Simulation summary

SrMg [Pm-3m] was studied in DFT-r2SCAN, where its interband ε2 (0.5 eV) equals 55, its interband ε2 (0.75 eV) equals 19, its interband ε2 (1 eV) equals 12, its interband ε2 (1.25 eV) equals 8.1, its interband ε2 (1.5 eV) equals 8.2 and its interband ε2 (2 eV) equals 12.